Calculated properties

When a recoiling Si atom in silicon [Fd-3m] (PKA coordinated by 4 Si, 144-atom supercell, 0 K, recoil direction [0.83 -0.98 -1], 5° from the direction to a bonded neighbor, impact parameter 0.2 Å with the Si atom 2.4 Å ahead) is calculated with r2SCAN molecular dynamics (remark: not checked against measurements; may be too low, as the damage wasn't relaxed; from the kinematics of one head-on collision with a free atom), the kinematic threshold energy E_th of incident H ions for any lasting lattice damage is 102 eV, the kinematic threshold energy E_th of incident He ions for any lasting lattice damage is 31.4 eV, the kinematic threshold energy E_th of incident B ions for any lasting lattice damage is 17.1 eV, the kinematic threshold energy E_th of incident F ions for any lasting lattice damage is 14.2 eV, the kinematic threshold energy E_th of incident Ar ions for any lasting lattice damage is 14.1 eV and the kinematic threshold energy E_th of incident As ions for any lasting lattice damage is 17.3 eV.
We ran r2SCAN molecular dynamics on a recoiling N atom in Si3N4 (β-Si3N4 structure, off the threefold axes, bonded to 3 Si, 182-atom cell at 0 K, kicked about 3° off [0001], 34° from pointing at a bonded neighbour, on a line that passes 0.1 Å from the N atom 2.9 Å ahead) (remark: not checked against measurements; from the kinematics of one head-on collision with a free atom) and found that its kinematic threshold energy E_th of incident H ions for any lasting lattice damage is 78.6 eV, its kinematic threshold energy E_th of incident He ions for any lasting lattice damage is 28.5 eV, its kinematic threshold energy E_th of incident B ions for any lasting lattice damage is 20.0 eV, its kinematic threshold energy E_th of incident F ions for any lasting lattice damage is 20.2 eV, its kinematic threshold energy E_th of incident Ar ions for any lasting lattice damage is 25.6 eV and its kinematic threshold energy E_th of incident As ions for any lasting lattice damage is 37.1 eV.
When a recoiling Ge atom in ordered Si0.5Ge0.5 [F-43m] (4 Si nearest neighbours, 144-atom supercell at 0 K, initial velocity ~3° from [-1-1-1] and 3° from the vector to one of those neighbours, aimed to miss the Si atom 2.4 Å ahead by 0.1 Å) is calculated with r2SCAN molecular dynamics (remark: not checked against measurements; from the kinematics of one head-on collision with a free atom), the kinematic threshold energy E_th of incident H ions for any lasting lattice damage is 211 eV, the kinematic threshold energy E_th of incident He ions for any lasting lattice damage is 57.6 eV, the kinematic threshold energy E_th of incident B ions for any lasting lattice damage is 25.3 eV, the kinematic threshold energy E_th of incident F ions for any lasting lattice damage is 17.3 eV, the kinematic threshold energy E_th of incident Ar ions for any lasting lattice damage is 12.4 eV and the kinematic threshold energy E_th of incident As ions for any lasting lattice damage is 11.4 eV.